Computed values

Ca3NpO6 in R-3 / r²SCAN / sizes of spin moments (with spin-orbit coupling, Np): 0.95 μB
CuZnMo2O8 in P1 / HSE / theoretical band gap: 3.65 eV
ZrCu6Si2 in P4/mmm, no. 123 / r²SCAN / shear modulus: 55.7 GPa / Young's modulus: 149 GPa / Poisson ratio: 0.34 / density: 7.48 g/cm³ / hydrostatic bulk modulus: 156 GPa / universal anisotropy index: 2.1
Sc4SnCBi in Cmcm, no. 63 / r²SCAN / wavelength (dip in reflectance): 480 nm / reflectance (dip in reflectance): 40 %